Crystal & System & Functional & Remark & Free energy of adsorption with harmonic vibrational contributions at 200 °C and 10 Pa [eV] & Free energy of adsorption with harmonic vibrational contributions at 300 °C and 10 Pa [eV] & Free energy of adsorption with harmonic vibrational contributions at 400 °C and 10 Pa [eV] \\
\hline
Al(CH$_{3}$)F$_{2}$ adsorbed on the Al-terminated Al$_{3}$Ta(110) surface & - & r2SCAN+rVV10//rev-vdW-DF2 & the same calculation in rev-vdW-DF2 missed its lab check on binding energies & -1.06 & -0.79 & -0.53 \\
CH2CNH adsorbed on Al-terminated RuAl(100) & - & RPBE//rev-vdW-DF2 & the same calculation in rev-vdW-DF2 missed its lab check on binding energies & -0.35 & -0.06 & 0.22 \\
atomic F adsorbed on Mo/N-terminated β-Mo2N(001) & - & rev-vdW-DF2 & this method missed its lab check on binding energies & -4.32 & -4.11 & -3.91 \\
cyclo-[CH$_{2}$CH$_{2}$CH$_{2}$CHCH] on Si-terminated Mo$_{3}$Si(110) & - & rev-vdW-DF2 & this method missed its lab check on binding energies & 0.50 & 0.78 & 1.05 \\
WO$_{2}$I adsorbed on the Si-terminated (112) surface of tetragonal WSi$_{2}$ & - & rev-vdW-DF2 & this method missed its lab check on binding energies & -3.50 & -3.19 & -2.88 \\
Ru(10-11) with adsorbed CH$_{3}$CH$_{2}$CHCH$_{2}$ & - & optB88-vdW//rev-vdW-DF2 & the same calculation in rev-vdW-DF2 missed its lab check on binding energies & -0.34 & -0.06 & 0.21 \\
CH3NC(CH3)NCH2 adsorbed on Sc/Si-terminated ScSi(010) (axes c < a < b) & - & r2SCAN+rVV10//rev-vdW-DF2 & the same calculation in rev-vdW-DF2 missed its lab check on binding energies; the program warned about an electronic state & -2.09 & -1.79 & -1.50 \\
SiH$_{3}$OC(CH$_{3}$)(CHC(CH$_{3}$)(O)) on the Si-terminated CoSi$_{2}$(111) surface & - & rev-vdW-DF2 & this method missed its lab check on binding energies; a lower, chelated state may have been missed & 0.31 & 0.61 & 0.91 \\
SiI$_{3}$OH adsorbed on the Si-terminated (112) surface of tetragonal MoSi$_{2}$ & - & optB88-vdW//rev-vdW-DF2 & the same calculation in rev-vdW-DF2 missed its lab check on binding energies & 0.50 & 0.79 & 1.07 \\
C$_{2}$H$_{4}$ adsorbed on the Si-terminated Mo$_{5}$Si$_{3}$(110) surface & - & RPBE//rev-vdW-DF2 & the same calculation in rev-vdW-DF2 missed its lab check on binding energies & 0.33 & 0.58 & 0.82 \\
SiCl$_{3}$OCH(CH$_{3}$)$_{2}$ adsorbed on the Si/Ti-terminated Ti$_{5}$Si$_{3}$(0001) surface & - & optB88-vdW//rev-vdW-DF2 & the same calculation in rev-vdW-DF2 missed its lab check on binding energies; the program warned about an electronic state; some starts fell apart, so it may be short-lived & -1.23 & -0.95 & -0.67 \\
Mo(110) with adsorbed N(CH$_{3}$)$_{3}$ & - & optB88-vdW//rev-vdW-DF2 & the same calculation in rev-vdW-DF2 missed its lab check on binding energies & 0.02 & 0.27 & 0.51 \\
Al(CH3CH(CH2)CH3)2(dmap) adsorbed on Al-terminated θ-CuAl2(001) & dmap: 1-dimethylamino-2-propoxide & r2SCAN+rVV10//rev-vdW-DF2 & the same calculation in rev-vdW-DF2 missed its lab check on binding energies & -0.23 & 0.08 & 0.39 \\
Ir(111) with adsorbed H$_{2}$ & - & optB88-vdW//rev-vdW-DF2 & the same calculation in rev-vdW-DF2 missed its lab check on binding energies & 0.58 & 0.70 & 0.82 \\
Al(N(CH3)2)Cl2 adsorbed on Al-terminated Al3Ti(110) & - & r2SCAN+rVV10//rev-vdW-DF2 & the same calculation in rev-vdW-DF2 missed its lab check on binding energies & -1.19 & -0.90 & -0.62 \\
AlBr$_{2}$I adsorbed on the Al/Sc-terminated Al$_{3}$Sc(111) surface & - & rev-vdW-DF2 & this method missed its lab check on binding energies; some starts fell apart, so it may be short-lived & -0.94 & -0.67 & -0.42 \\